| compound | symmetry | case | theory | ionization energy [eV] |
|---|---|---|---|---|
| BaGeSi3O9 | P-6c2 | (11-20) surface, ending in half a plane of Si2O6 over Si, from the bulk band edges | HSE06 hybrid DFT | 9.36 |
| monoclinic zinc diarsenide (100) | - | ZnAs termination above 2 As, from the bulk band edges | r2SCAN meta-GGA | 4.46 |
| Sr3Ti2O5F4 (101) | I4/mmm | F termination above TiO, from the bulk band edges | r2SCAN meta-GGA | 6.68 |
| Mg2SnSiP4 (001) | I-4 | a half layer of MgSn termination above 2 P, from the bulk band edges | r2SCAN meta-GGA | 5.77 |